First-principles data

When NbCoIrAl [F-43m] is calculated with r2SCAN, the formation energy is -0.68 eV per atom.
When Na2Ra2UO2S4 [P-1] is calculated with r2SCAN, the formation energy is -2.27 eV per atom.
When YMnInSe3 [Cmcm] is calculated with r²SCAN+rVV10, the formation energy is -1.27 eV per atom.
When Ta3MnAl2C [Fd-3m] is calculated with r2SCAN, the formation energy is -0.55 eV per atom.
When La7PtCl12 [R-3] is calculated with r²SCAN+rVV10, the formation energy is -2.37 eV per atom.
When Cu2PtIn [P4/mmm] is calculated with r2SCAN, the formation energy is -0.24 eV per atom.
When RaCe2Mn2O7 [I4/mmm] is calculated with r²SCAN+U, the formation energy is -2.96 eV per atom.
We ran r2SCAN on Rb6UMo4O18 [C2/c] and found that its formation energy is -2.42 eV per atom.
We ran r2SCAN on Co3AuSi6 [R-3m] and found that its formation energy is -0.31 eV per atom.
We ran r²SCAN+rVV10 on Sr3CaSb2S [Immm] and found that its formation energy is -1.53 eV per atom.
When NbCoAu [Cmcm] is calculated with r2SCAN, the formation energy is -0.07 eV per atom.
When TiNbCAs [P-6m2] is calculated with r2SCAN, the formation energy is -0.91 eV per atom.